DFT results

crystal; symmetry; case; functional; result
monoclinic ordered W0.5Mo0.5; #11; -; DFT-r2SCAN; ΔHf 0.00 eV atom⁻¹
rhombohedral intermetallic Ru2Pt3; #166; +0.8% (0001) biaxial strain; DFT-r2SCAN; "lattice constant a 2.746 angstrom; lattice constant c 33.87 angstrom; ρ 17.73 g/cm3; mean nearest-neighbour distance 2.681 angstrom; shortest center-to-vertex distance in the Pt coordination polyhedron 2.746 angstrom; first-shell Pt bond distance (max.) 2.846 angstrom"